When H4MgZnO4 [C2/m] (-0.75% uniaxial strain along [010]) is calculated with PET-OMat-S+D3(BJ) (machine-learned potential) (remark: without LO-TO splitting), the ω_max(Γ) is 3745 cm⁻¹. When argutite (GeO₂) (under uniaxial strain of -2.4% in the [001] direction) is calculated with PBE0@PBE, the calculated VBM–CBM gap is 4.5 eV. As measured, unstrained GeO2 (rutile, P42/mnm) has a band gap of 4.68 eV. When trigonal InGaAs₂ [P3m1] (under biaxial strain of -1.5% in the (112̄0) plane) is calculated with PBE, the E_strained − E_unstrained is 4.459 meV atom⁻¹ and the average in-plane stress (tensile positive) is -1.709 GPa. We ran PBE on hexagonal close-packed Mo (remark: doubtful) and found that its ⟨v_F⟩ is 5.028 10⁵ m/s.